rev-vdW-DF2 predicts that SiH2I2* → SiH2I* + I* over Si-terminated tetragonal WSi2(112) in the presence of 9.6 CO per nm² (cell cross-section 1.24 nm^2) (remark: this method missed its lab check on clean surfaces' barriers; the layer has a lower arrangement that the search missed; the barrier may be too high, as the path starts above the reactants' lowest state; the surface itself rearranges; counts from the reactant's rearranged layer; the top may be too high, as its layer is in a higher form than the reactant's; the search may have missed a lower arrangement of the layer; may include a further rebuilding of the surface; the layer is metastable; only an estimate, as no saddle converged; it binds differently on the clean surface) has an energy of the transition state less that on the clean surface, both relative to the gas of 1.75 eV.